Computed values

TiNb2MoN4 (P3m1); PBEsol; lowest zone-centre optic mode frequency (negative when imaginary) 136.1 cm^-1